Calculated properties

Calculations on B2C3N6 in #167 with HSE06 yield an energy of formation of -0.1 eV/atom.
With r2SCAN+rVV10, we obtain for Sr5Nb2O10 in P1 an energy of formation of -3.2 eV/atom.
With r2SCAN+rVV10, we obtain for K27NaLi4Si32 in #146 an energy of formation of -0.2 eV/atom.
Calculations on Nd3Y2Ge3 in #193 with r2SCAN yield an energy of formation of -0.9 eV/atom.
With r2SCAN+U, we obtain for TiVSbO6 in P-421m an energy of formation of -2.5 eV/atom.
With r2SCAN, we obtain for Hf2In2C in #194 an energy of formation of -0.6 eV/atom.
With r2SCAN, we obtain for magnesium titanate (MgTiO3) in #73 an energy of formation of -3.2 eV/atom. Experimentally, MgTiO3 (R-3) has a formation enthalpy of -1573.6 kJ/mol.
With r2SCAN+rVV10, we obtain for BiMnSbSeS3 in #36 an energy of formation of -0.6 eV/atom.
Calculations on Sr16PdCr7W8O48 in #2 with r2SCAN+U yield an energy of formation of -2.7 eV/atom.
With r2SCAN, we obtain for Re3Ir11Al16 in #65 an energy of formation of -0.8 eV/atom.
With r2SCANh, we obtain for Li4RhTa7O22 in #5 an energy of formation of -2.7 eV/atom.
Calculations on 1T-VSe2 in P-3m1 with r2SCAN yield an energy of formation of -0.8 eV/atom.